Calculations on the reaction HfI4 → HfI3* + I* at a full inhibitor layer of (dimethylamino)trimethylsilane (bound by SiMe3(NMe2) → SiC5H14N* + ½ H2; 2.0 per nm²) on clean (110) surface of tungsten (1.48 nm² surface unit cell, gas-phase pressure of 10 Pa) with transition-state theory on rev-vdW-DF2//r2SCAN+rVV10 (remark: not checked against measurements; from a constrained structure, not a true saddle; the inhibitors move aside, over an unknown barrier; the rate leaves out the wait in a deeper state, so may be far too fast; the top may be a constrained point on the way into the layer; with estimated vibrations) yield a log10 of the rate constant of the reaction from the adsorbed state in s⁻¹ (250 °C) of 10.9.

Calculations on H2 adsorbed on a full inhibitor layer of methanesulfonic acid (bound by MeSO3H → CH3SO3* + ½ H2; 5.6 per nm²) on bare TiN(100) (1.78 nm² cell, gas at 10 Pa) with transition-state theory on r2SCAN+rVV10 (remark: this method missed its lab check on layers' densities and losses) yield a log10 of the equilibrium fractional coverage by the intact molecule, ignoring reactions (250 °C) of -7.7.

With optB88-vdW//r2SCAN+rVV10, we obtain for tris(methylcyclopentadienyl)yttrium adsorbed on a full inhibitor layer of (dimethylamino)trimethylsilane (bound by SiMe3(NMe2) + H* → SiC3H9* + C2H7N; 2.5 per nm²) on amorphous HfO2 with 6.7×10¹⁴ OH/cm² (simulation cell cross-section 1.19 nm²) (remark: not checked against measurements; one patch of a glass that a learned potential made) a molecular adsorption energy (negative if bound) of -1.22 eV.

With r2SCAN+rVV10, we obtain for the reaction Si3H8 → SiH(SiH3)2* + H* on Si0.5Ge0.5(100)-2×1 surface with one chlorine atom bonded to each end of every dimer (simulation cell cross-section 1.22 nm²) (remark: one random arrangement of the alloy) a length of the new Si-Si bond in the product of 2.36 Å and a length of the new H-Ge bond in the product of 1.56 Å.

Calculations on the reaction O-H* + Ru(EtCp)2 → O-Ru(EtCp)* + EtCpH (Ru(EtCp)2 = bis(ethylcyclopentadienyl)ruthenium) at a full inhibitor layer of benzoic acid (bound by PhCOOH + OH* → C7H5O2* + H2O; 3.4 per nm²) on amorphous SiO2 with 4.1×10¹⁴ OH/cm² (1.45 nm² surface unit cell, gas-phase pressure of 10 Pa) with transition-state theory on rev-vdW-DF2//r2SCAN+rVV10 (remark: not checked against measurements; from a constrained structure, not a true saddle; one patch of a glass that a learned potential made; the slab has a lower form; with estimated vibrations) yield a log10 of the rate constant of the reaction from the adsorbed state in s⁻¹ (250 °C) of -56.1.

With rev-vdW-DF2//r2SCAN+rVV10, we obtain for the reaction N-H* + Ru(dmbd)(CO)3 → N-Ru(CO)3(dmbd·H)* (Ru(dmbd)(CO)3 = tricarbonyl(2,3-dimethylbutadiene)ruthenium) on (0001)-oriented β-Si3N4 surface exposing 6.0 Si-H sites/nm² and 6.0 NH sites/nm² (simulation cell cross-section 1.50 nm²) (remark: r2SCAN+rVV10 missed its lab check on barriers; a lower path may exist) an activation barrier (from the adsorbed state) of 3.16 eV and a transition-state energy (relative to the separated reactants) of 2.62 eV.

With HSE06-D3(BJ)//r2SCAN+rVV10, we obtain for the reaction Ge2H6 → GeH3* + GeH3* on Ge(100)-p(2×2) (bare surface, buckled dimers) (simulation cell cross-section 1.28 nm²) (remark: not checked against measurements) a reaction energy (from the separated reactants to the adsorbed products) of -2.16 eV.

Calculations on the initial uptake of tricarbonyl(trimethylenemethane)ruthenium with no inhibitor on Si(100)-(2×1), with one OH and one H on each dimer, and every OH on the same side of the row versus amorphous SiO2 with 4.1 OH per nm² (precursor at 10 Pa) with transition-state theory on rev-vdW-DF2//r2SCAN+rVV10 (no better than guessing on published processes) (remark: this method missed its lab check on sticking probabilities; first steps on ideal surfaces, not a film's selectivity; one patch of a glass that a learned potential made; the limits are for a further step that takes 1 s or no time; the reference surface relaxed to a lower form; the slab has a lower form; this approach missed its lab check on selectivity) yield a lower limit of log10 of the uptake rate on hydroxylated Si over that on SiO2 (150 °C) of -5.0, a lower limit of log10 of the uptake rate on hydroxylated Si over that on SiO2 (250 °C) of -6.6, a lower limit of log10 of the uptake rate on hydroxylated Si over that on SiO2 (350 °C) of -6.9, a upper limit of log10 of the uptake rate on hydroxylated Si over that on SiO2 (150 °C) of -2.7, a upper limit of log10 of the uptake rate on hydroxylated Si over that on SiO2 (250 °C) of 0.1 and a upper limit of log10 of the uptake rate on hydroxylated Si over that on SiO2 (350 °C) of 2.2.

With transition-state theory on HSE06-D3(BJ)//r2SCAN+rVV10, we obtain for the reaction Hf(OtBu)4 → Hf(OtBu)3* + OtBu* (Hf(OtBu)4 = tetrakis(tert-butoxo)hafnium) on bare a-Al2O3 (1.11 nm² surface unit cell, gas-phase pressure of 10 Pa) (remark: r2SCAN+rVV10 missed its lab check on sticking probabilities; an upper limit; crowded by its periodic images; no saddle was found; one patch of a glass that a learned potential made) a log10 of the net rate per site in s⁻¹, ignoring competing reactions (150 °C) of 4.1, a log10 of the net rate per site in s⁻¹, ignoring competing reactions (250 °C) of 4.0, a log10 of the net rate per site in s⁻¹, ignoring competing reactions (350 °C) of 4.0 and a log10 of the net rate per site in s⁻¹, ignoring competing reactions (450 °C) of 4.0.

Calculations on the reaction C6H18NSi2* + H2 → SiMe3(NHSiMe3) + H* at a full inhibitor layer of hexamethyldisilazane (bound by SiMe3(NHSiMe3) → Si2C6H18N* + ½ H2; 1.9 per nm²) on clean (0001) surface of ruthenium (simulation cell cross-section 1.57 nm²) with rev-vdW-DF2//r2SCAN+rVV10 (remark: r2SCAN+rVV10 missed its lab check on layers' densities and losses) yield a reaction energy (from the separated reactants to the adsorbed products) of -0.46 eV, a reaction energy (from the separated reactants to the separated products) of 0.45 eV and a desorption energy of the gaseous product of 0.91 eV.

With rev-vdW-DF2//r2SCAN+rVV10, we obtain for the reaction Hf(NMe2)4 → HfC6H18N3* + C2H5N* + H* (in which further bonds part too; Hf(NMe2)4 = tetrakis(dimethylamido)hafnium) on clean (110) surface of tantalum (simulation cell cross-section 1.23 nm²) (remark: not checked against measurements) a reaction energy (from the separated reactants to the adsorbed products) of -4.50 eV.

With optB88-vdW//r2SCAN+rVV10, we obtain for the reaction Ru(cymene)(chd) → C16H21Ru* + H* (by C-H scission; Ru(cymene)(chd) = (1,3-cyclohexadiene)(p-cymene)ruthenium) on clean (111) surface of platinum (simulation cell cross-section 1.07 nm²) (remark: not checked against measurements; its electronic state is in doubt) a reaction energy (from the separated reactants to the adsorbed products) of -2.27 eV.

With transition-state theory on HSE06-D3(BJ)//r2SCAN+rVV10, we obtain for the reaction O-H* + MoO2Cl2 → O-MoO2Cl* + HCl at a full inhibitor layer of 3-hexyne (bound by hexyne + H* → C6H11*; 2.8 per nm²) on wurtzite CoO(0001) with 5.7 bridging OH per nm² (a model of cobalt's native oxide) (1.40 nm² cell, gas at 10 Pa) (remark: not checked against measurements; a higher saddle may lie on the way; an unconfirmed saddle; the separated products may be too high; with estimated vibrations) a log10 of the net rate per site in s⁻¹, ignoring competing reactions (250 °C) of -7.8, a log10 of the net rate per site in s⁻¹, ignoring competing reactions (400 °C) of -6.2 and a log10 of the net rate per site in s⁻¹, ignoring competing reactions (550 °C) of -5.2.

Calculations on the reaction Ru(acac)3 → Ru(acac)2* + acac* (Ru(acac)3 = tris(acetylacetonato)ruthenium) on hydroxylated ZrO2(-111) in the monoclinic phase, with 4.5 bridging OH/nm² (simulation cell cross-section 1.33 nm²) with r2SCAN+rVV10 (remark: this method missed its lab check on barriers; a lower, reacted state exists) yield an activation barrier (from the adsorbed state) of 0.85 eV.

Calculations on tricarbonyl(trimethylenemethane)ruthenium adsorbed on clean (111) surface of copper (simulation cell cross-section 0.88 nm²) with RPBE//r2SCAN+rVV10 (remark: not checked against measurements; a lower, reacted state exists) yield a molecular adsorption energy (negative if bound) of 1.70 eV.

With transition-state theory on rev-vdW-DF2//r2SCAN+rVV10, we obtain for the reaction Si-H* + Hf(OiPr)4 → Si-OiPr* + HfH(OiPr)3 (Hf(OiPr)4 = tetraisopropoxohafnium) on 2×1-reconstructed Si(100) with both atoms of each dimer terminated by one H apiece (2.36 nm² surface unit cell, gas-phase pressure of 10 Pa) (remark: this method missed its lab check on sticking probabilities) a log10 of the net rate per site in s⁻¹, ignoring competing reactions (150 °C) of -6.9, a log10 of the net rate per site in s⁻¹, ignoring competing reactions (250 °C) of -6.3, a log10 of the net rate per site in s⁻¹, ignoring competing reactions (350 °C) of -5.9 and a log10 of the net rate per site in s⁻¹, ignoring competing reactions (450 °C) of -5.5.

Calculations on the reaction Ru(tmm)(CO)3 → C7H5O3Ru* + H* (by C-H scission; Ru(tmm)(CO)3 = tricarbonyl(trimethylenemethane)ruthenium) on pristine NiAl(110) (simulation cell cross-section 0.92 nm²) with optB88-vdW//r2SCAN+rVV10 (remark: not checked against measurements) yield a reaction energy (from the separated reactants to the adsorbed products, with the surface annealed) of -0.65 eV.

Calculations on the reaction Si(OH)(OtBu)3 → Si(OtBu)3* + OH* (Si(OH)(OtBu)3 = tris(tert-butoxy)(hydroxy)silane) at a full inhibitor layer of butanethiol (bound by BuSH → C4H9S* + ½ H2; 5.9 per nm²) on bare Mo(110) (1.54 nm² cell, gas at 10 Pa) with transition-state theory on rev-vdW-DF2//r2SCAN+rVV10 (remark: not checked against measurements; a structure isn't fully relaxed; a surface atom is drawn up, over an unknown barrier; from a constrained structure, not a true saddle; with estimated vibrations) yield a log10 of the rate constant of the reaction from the adsorbed state in s⁻¹ (250 °C) of -76.6.

Calculations on the reaction C4H9S* → C4H8 + SH* at a full inhibitor layer of butanethiol (bound by BuSH → C4H9S* + H*; 4.4 per nm²) on adsorbate-free (010) face of NiSi (Miller indices referred to the Pnma cell with b shortest) (simulation cell cross-section 1.13 nm²) with transition-state theory on r2SCAN+rVV10 (remark: this method missed its lab check on layers' densities and losses; the slab has a lower form; with estimated vibrations) yield a log10 of the rate constant of desorption of the gaseous product in s⁻¹ (250 °C) of 11.7.

With r2SCAN+rVV10, we obtain for the reaction O-H* + HfCl4 → O-HfCl3* + HCl at a full inhibitor layer of trimethoxy(propyl)silane (bound by Si(nPr)(OMe)3 + H* → SiC5H13O2* + CH4O; 2.0 per nm²) on amorphous WO3 with 4.1 OH per nm² (a model of tungsten's native oxide) (1.46 nm² cell) (remark: an unconfirmed saddle; one patch of a glass that a learned potential made) a Bader charge of the reacting H atom at the transition state of 0.59 e, a Bader charge of the reacting Hf atom at the transition state of 2.52 e and a Bader charge of the reacting Cl atom at the transition state of -0.67 e.

With transition-state theory on rev-vdW-DF2//r2SCAN+rVV10, we obtain for bis(cyclopentadienyl)cobalt adsorbed on a full inhibitor layer of butanethiol (bound by BuSH → C4H9S* + ½ H2; 6.1 per nm²), less one molecule per cell, on bare Co(0001) (1.47 nm² cell, gas at 10 Pa) (remark: not checked against measurements; its electronic state is in doubt; with estimated vibrations) a log10 of the equilibrium fractional coverage by the intact molecule, ignoring reactions (250 °C) of -9.1.